1. Zn6Sc5N9 (R-3m): r²SCAN calculated density 5.42 g/cm³, formation energy with respect to competing phases 9 meV/atom, atomisation energy per atom 4.69 eV/atom
2. BaRu2O6 (P-31m): r²SCAN calculated density 5.38 g/cm³, formation energy with respect to competing phases -34 meV/atom, atomisation energy per atom 5.19 eV/atom
3. BaZr2Si8N14 (P3m1): r²SCAN cell volume per atom 11.7 Å3/atom
4. Ni6Pd5Ge6 (I4/mmm): r²SCAN calculated density 9.23 g/cm³, formation energy with respect to competing phases 35 meV/atom, atomisation energy per atom 4.60 eV/atom, D(E_F) 0.19 per eV per atom
5. antifluorite Li2O, gap: HSE06, wavelength: 355, thickness: 500: r2SCAN with independent particles and HSE06's gap, at 355 nm real part of the refractive index at 355 nm (provided the direct gap exceeds the photon energy) 1.66, double refraction at 355 nm (if that is longer than the direct-gap wavelength) 0.000
6. PdBi (P4/nmm): optB86b-vdW calculated density 10.98 g/cm³, formation energy with respect to competing phases 191 meV/atom, D(E_F) 0.62 per eV per atom [observed: PdBi (sobolevskite, P63/mmc): density 11.88 g/cm³ (X-ray density)]
7. CsTh6Ga2Al5Ge2Si9 (P-6m2): r²SCAN E_f -0.47 eV/atom
8. ZnBeO2 (Pca2_1): HSE cell volume per atom 9.0 Å3/atom
9. AsS2 (P2_1): G0W0 from r2SCAN calculated difference between the direct and fundamental G0W0 band gaps without excitonic effects 0.00 eV
10. Cu11O12 (C2/m): r2SCAN+U+rVV10 calculated density 6.09 g/cm³, formation energy with respect to competing phases 52 meV/atom, D(E_F) 0.09 per eV per atom
11. Hf4MoC5 (I4/m): r²SCAN calculated density 12.07 g/cm³, formation energy with respect to competing phases 64 meV/atom, atomisation energy per atom 7.76 eV/atom, D(E_F) 0.34 per eV per atom
12. NaZn5V5O17(SO4) (P1): r2SCANh calculated bandgap energy 3.75 eV